YSi2NbO8 (I-4); GGA-PBEsol; direction-averaged hole mass mh (harmonic mean) 1.499 m0; arithmetic mean of the Voigt and Reuss shear moduli 97.80 GPa; VRH Young's modulus 256.1 GPa; C11 407.8 GPa; C12 184.9 GPa
ordered Cd0.75Mg0.25Se0.75Te0.25 (P3m1); GGA-PBEsol; direction-averaged hole mass mh (harmonic mean) 0.302 m0; arithmetic mean of the Voigt and Reuss shear moduli 13.87 GPa; VRH Young's modulus 37.91 GPa; C11 66.68 GPa; C12 39.66 GPa